formula; space group; theory; theoretical energy separation between the highest filled and lowest empty states [eV]
tetragonal Mn₂SiW; P4/mmm, No. 123; HSE06; 0.000